Computed values

formula; symmetry; case; theory; remark; theoretical Eg [eV]
AsTaSe4; Cmmm; -; PBE; -; 0.00
Li2NbBiO6; R3; R3 configuration, 54% heteroatomic pairs; PBEsol; doubtful: the gap is so narrow that the bands may be crossed or inverted; 0.09
CuAuO2; R-3m; -; RPBE; -; 0.00
CaZnTi2O6; P4/mmm; -; HSE06; -; 2.33
LaMnZn2; P4/mmm; -; SCAN; -; 0.00
HgZn7SeTe7; Pm; +2% uniaxial strain along [001]; HSE06@PBE; -; 1.20
PbZrO3; Amm2; -; LDA; -; 2.55
KLaHf2O6; Pmm2; -; HSE06@PBE; -; 5.56
AuMgPb8; C222; -; r2SCAN+rVV10; -; 0.00
In3GaSe3S; P3m1; biaxially strained by +1% in the (0001) plane; LDA; doubtful: the gap is so narrow that the bands may be crossed or inverted; 0.04
scheelite-type NaO4I; I4_1/a; biaxially strained by +3% in the (001) plane; PBE; -; 1.89
Cd2OTe; P3m1; at 1 gigapascals; LDA; -; 0.00
YLuTa2O8; P2; -; HSE06@PBE; -; 6.00
PtCoSi2; Pmn2_1; -; PBEsol; -; 0.00
MnFe2Pt2Ni7; Pmmm; -; WC; -; 0.00
K3NbO8; I-42m; +2.4% biaxial strain in the (100) plane; RPBE; -; 2.87